[HSE06 hybrid DFT] baddeleyite-type HfO2, sulfur-aluminum pair (S(O)–Al(Hf)), charge 0, spin 1/2, on the O site with 3 Hf at a mean 2.08 Å, about C1 symmetry, nucleus: O with 3 Hf at 2.09 to 2.12 Å, 3.04 Å from the atom with the most spin (remark: this charge is never the stable one): Fermi contact hyperfine coupling a_iso of ¹⁷O = -4.85 MHz, axial component of the ¹⁷O hyperfine tensor, (A∥ − A_iso)/2 = -3.23 MHz, ¹⁷O quadrupole coupling constant = 1.75 MHz, electric field gradient asymmetry parameter = 0.69, net spin within the atom's Voronoi cell = 0.022 electrons, spin-up minus spin-down s occupation in the atom's PAW sphere = 0.001 electrons
[DD-PBE0 on HSE06 geometries] HfZrO4 (space group Pc), yttrium-gallium pair (Y(Zr)–Ga(Hf)), polar orthorhombic phase, Hf and Zr in alternate (001) planes, charge -1, spin 1/2, about C1 symmetry, nucleus: O with 1 Ga at 2.00 Å, 1 Hf at 2.29 Å and 1 Y at 2.42 Å, with the most spin (remark: this charge is never the stable one): Fermi contact hyperfine coupling a_iso of ¹⁷O = -45.9 MHz, axial component of the ¹⁷O hyperfine tensor, (A∥ − A_iso)/2 = -119 MHz, ¹⁷O quadrupole coupling constant = -12.6 MHz, net spin within the atom's Voronoi cell = 0.782 electrons
[HSE06 hybrid DFT] alpha-Al2O3, molybdenum atom occupying an aluminum lattice site (Mo(Al)), charge -1, spin 1, about C3 symmetry, nucleus: O with 3 Al at 1.80 to 1.93 Å and 1 Mo at 2.10 Å, 2.1 Å from the atom with the most spin, mean of 3 alike: Fermi contact hyperfine coupling a_iso of ¹⁷O = 0.09 MHz, axial component of the ¹⁷O hyperfine tensor, (A∥ − A_iso)/2 = 1.69 MHz, ¹⁷O quadrupole coupling constant = 2.46 MHz, electric field gradient asymmetry parameter = 0.47, net spin within the atom's Voronoi cell = 0.065 electrons, p-orbital spin population in the atom's PAW sphere = 0.015 electrons
[r2SCAN on HSE06 geometries] m-ZrO2, vacancy-titanium pair (V(O)–Ti(Zr)), charge 0, spin 1, on the O site with 3 Zr at a mean 2.09 Å, about C1 symmetry, nucleus: O with 4 Zr at 2.13 to 2.31 Å, 6.09 Å from the atom with the most spin (remark: in a test radical the isotropic part was over 25% off the all-electron value): Fermi contact hyperfine coupling a_iso of ¹⁷O = -5.57 MHz, axial component of the ¹⁷O hyperfine tensor, (A∥ − A_iso)/2 = -0.59 MHz